anatase titania in I41/amd, Y_Ti–H_i complex, charge +1, spin 1/2, about Cs symmetry, nucleus: O with 3 Ti at 1.92 to 1.99 Å, 2.69 Å from the atom with the most spin, mean of 2 alike | hybrid DFT (HSE06) (remark: a lower, rearranged state exists; the sign means little, as η is near 1) | eQV_zz/h at the ¹⁷O nucleus 1.20 MHz | EFG asymmetry (Vxx − Vyy)/Vzz 0.98
gaseous Os(tmeda)(acac)2, from the crystal with space group P-1, 2 formula units per primitive cell, hypothetical packing copied from the Ru analogue | rev-vdW-DF2 | magnitude of the molecular dipole 4.63 D | mean Os–O bond distance 2.036 Å | mean Os–N bond distance 2.160 Å